compound & space group & system & functional & remark & substitution energy [eV] \\
\hline
monoclinic Pb4SSe2Te & P2/m & I_Te, 1/4 substitution & BEEF-vdW & doubtful: it includes the strain energy of another functional's geometry & 0.08 \\
2H-TaSe2 & P63/mmc & Ga substituting for Ta, 1 in 8 & vdW-DF & doubtful: it includes the strain energy of another functional's geometry & 2.58 \\
CaF2-type UN2 & - & C_N, 1/32 substitution & BEEF-vdW & - & 3.20 \\
SrCO3 & Imm2 & B substituting for C, 1 in 8 & MS0 & doubtful: it includes the strain energy of another functional's geometry & -0.93 \\
triclinic LaAg9Zn3 & P-1 & Pb_Ag (10-fold site), 1/18 substitution & PBEsol & - & 0.54 \\
tetragonal Y4Au3Zn & P4/mmm & Ni_Zn, 1/4 substitution & SevenNet-l3i5 (machine-learned potential) & - & 0.29 \\
Heusler TaCo2Al & - & vanadium substitutional on Co, 1/16 substitution & PET-OMat-S (machine-learned potential) & - & 1.08 \\
tetragonal MnRh2Ga & P4/mmm & Al_Ga, 1/8 substitution & MACE-MPA-0 (machine-learned potential) & - & -0.61 \\
Bi2STeI2 & - & Se_I (site 2 of 2) in a sheet, 1/12 substitution & vdW-DF-cx & doubtful: it includes the strain energy of another functional's geometry & 1.59 \\
tetragonal MgSe & P42/mnm & Bi_Se, 1/16 substitution & PET-OMat-S (machine-learned potential) & - & 3.51 \\
tetragonal Pd5SnGe & P4/mmm & Mg_Sn, 1/4 substitution & r²SCAN+SOC & doubtful: it includes the strain energy of another functional's geometry & -0.18 \\
cubic Rh2CuAl & Fm-3m & Mn_Cu, 1/8 substitution & r2SCAN & - & -1.26 \\
epsilon-InSe & - & Cu_In (site 2 of 2), 1/16 substitution & r²SCAN+rVV10 & doubtful & 1.77 \\
orthorhombic Sn3Ge8Si & Pmm2 & P_Sn (next to 2 Si and 2 Sn), 1/12 substitution & r²SCAN+SOC & doubtful: it includes the strain energy of another functional's geometry & 0.07 \\
orthorhombic PbSn3Te4 & Cmmm & Cl_Te (next to 2 Pb and 4 Sn), 1/16 substitution & r²SCAN+SOC & doubtful: it includes the strain energy of another functional's geometry & -0.31 \\
In8As5Sb3 & Pm & Ti substituting for In (site 8 of 8), 1 in 16 & HSE06 & doubtful: the cell isn't fully relaxed & 0.10 \\